First-principles data

| formula | space group | theory | remark | E_f [eV per atom] |
|---|---|---|---|---|
| W2S3Te | Pmn21 | rev-vdW-DF2 | - | -0.71 |
| GeBiSbTe4 | R3m, no. 160 | DFT-r2SCAN | doubtful: it includes the strain energy of another functional's geometry | -0.12 |
| ordered Hf0.5Ti0.5Se2 | P-3m1, no. 164 | optB88-vdW | doubtful: it includes the strain energy of another functional's geometry | -1.25 |
| Bi2Se (bismuth selenide) | I41/amd, no. 141 | DFT-PBEsol | - | -0.13 |
| Ca2TiSnO6 (calcium titanium tin oxide) | I4/m, no. 87 | DFT-PBEsol | doubtful: it includes the strain energy of another functional's geometry | -2.74 |
| Hg4Te3Se | P-43m | revTPSS | - | -0.11 |
| Ga5AlAs6 | R3 | PET-MAD-S 1.6 (machine-learned potential) | - | -0.46 |
| Mg2Cd3S4Te | I-4m2, no. 119 | PET-OMat-S (machine-learned potential) | - | -0.89 |